Calculated properties

## GaAs in F-43m, ordered alloy with Al on 1 of 4 Ga sites, neutral Ga3AlAs4 cell of symmetry P-43m, in shear on (111) along [11-2], other stresses relaxed
r²SCAN results
relative volume change at 21% shear strain: -1.0 %
relative volume change at 24.5% shear strain: -1.4 %
relative volume change at 28% shear strain: -1.9 %
relative volume change at 31.5% shear strain: -2.5 %
relative volume change at 35% shear strain: -3.3 %
relative volume change at 38.5% shear strain: -4.2 %